DFT results

Within r²SCAN ΔSCF on r²SCAN+rVV10 geometries, a Nb atom (bonded to H and 5 Cl) of intact adsorbed NbCl5 on hydrogen-passivated Si(100)-2×1 surface with a single H on every dimer atom (areal coverage of 0.85 per square nanometer) (remark: not checked against measurements; less sure for a transition metal in a compound) is found to have an initial-state part of the Nb 3d5/2 shift (relative to Nb bonded to 5 Cl in gaseous NbCl5) of -0.50 eV.